First-principles data

clean Ru(0001) vs. SiOCH modelled as methylated a-SiO2 with 2.8 Si-CH3/nm² and 1.4 OH/nm², initial uptake of bis(ethylcyclopentadienyl)ruthenium after the inhibitor diethyl disulfide (100 Pa; a full layer wherever it stays), partial pressure of the precursor: 10 Pa by transition-state theory on rev-vdW-DF2//r2SCAN+rVV10 (no better than guessing on published processes) (remark: this method missed its lab check on sticking probabilities; first steps on ideal surfaces, not a film's selectivity; one patch of a glass that a learned potential made; the slab may have a lower form; this approach missed its lab check on selectivity; uptake on Ru(0001) is rough; uptake on SiOCH may be too high) => log10 of the relative uptake rate on Ru(0001) versus SiOCH at 250 °C 10.1, log10 of the relative uptake rate on Ru(0001) versus SiOCH at 350 °C 7.7